{"compound": "ordered Mg0.75Zn0.25O", "space_group": "P4/mmm", "system": "V_O⁰ (site 3 of 3), +1.6% biaxial strain in the (001) plane, 32-atom supercell", "method": "PBE0@PBE", "computed maximum bandgap in the neighbourhood of the Fermi energy [eV]": 3.561, "computed ε(lowest unoccupied) − ε(highest occupied) [eV]": 3.561}
{"compound": "VTi2HfO8", "space_group": "P-1", "method": "GGA-PBEsol", "atomic volume [Å³ per atom]": 10.7}